## tetragonal As4CsRu4Sr (No. 129)
r2SCAN results
compression modulus: 60 GPa

## hexagonal MgSe (No. 194)
r²SCAN+U, scaled to measurement results
Mn²⁺ luminescence energy from r2SCAN+U: 1.82 eV

## monoclinic Al3Ga5O14Pd (No. 8)
r2SCAN results
theoretical minimum direct band gap: 1.86 eV

## PaNiAs (P-6m2), (10-11) surface
the study of a molecule's splitting in DFT (r²SCAN, on a path from the gas that only a learned potential relaxed) results
remark: on the Ni side of (10−11)
H2 dissociation barrier starting from the gas-phase molecule at the r2SCAN level: 0 eV

## Sc5SeS4 (R-3m)
r²SCAN+rVV10 results
shear elastic modulus: 57 GPa
E-modulus: 146 GPa

## orthorhombic Br4NiZn (No. 63)
r²SCAN+rVV10 results
density ρ: 5.03 g/cm3
ΔE vs. competing phases: 72 meV/atom
cohesive energy: 2.87 eV per atom

## triclinic O23PdW8 (No. 1)
HSE06 results
theoretical bandgap: 0.5 eV

## pyrochlore Ir2Nd2O7
r2SCAN results
density ρ: 9.28 g/cm3